DFT results

| Crystal | Space group | Functional | Result |
|---|---|---|---|
| CaPtIn5 | P4/mmm | r²SCAN | product of resistivity and electron mean free path along the least favourable axis 18.0 ×10⁻¹⁶ Ω m² |
| HfZr3Ge2C2 | P3m1 | r²SCAN | product of resistivity and electron mean free path along the least favourable axis 24.9 ×10⁻¹⁶ Ω m² |
| HfZr2Ni4As4 | Pm | r²SCAN | product of resistivity and electron mean free path along the least favourable axis 145 ×10⁻¹⁶ Ω m² |
| Hf3IrSi3 | C2/m | r²SCAN | product of resistivity and electron mean free path along the least favourable axis 27.9 ×10⁻¹⁶ Ω m² |
| Ca8P5 | Amm2 | r2SCAN+rVV10 | product of resistivity and electron mean free path along the least favourable axis 390 ×10⁻¹⁶ Ω m²; spin polarization P of the electric current 100 % |
| CaAu10Zn2 | Fmmm | r²SCAN | product of resistivity and electron mean free path along the least favourable axis 16.7 ×10⁻¹⁶ Ω m² |
| SrAg5In2 | Immm | r²SCAN | product of resistivity and electron mean free path along the least favourable axis 17.6 ×10⁻¹⁶ Ω m² |
| Ti3Ni3PdAs4 | Pm | r²SCAN | product of resistivity and electron mean free path along the least favourable axis 134 ×10⁻¹⁶ Ω m² |